DFT results

Task: estimate the HSE06 hybrid DFT result for BaSrCo4O8 (space group P-31m) (on the lattice of BaSrFe4O8).
Answer: theoretical band gap 2.0 eV

Q: What does HSE06 hybrid DFT give for Cd2GeS4 (space group I-42m)?
A: The m_e* is 0.24 m_0.

Task: estimate the r2SCAN+D3(BJ) result for C10H12N2O8Se2 (space group P-1) (remark: doubtful).
Answer: m_e* 4.19 m_0

Q: What does GGA-PBEsol give for Ca2NiCu3Ga4 (space group P-4m2)?
A: The average volume per atom is 17 Å3/atom.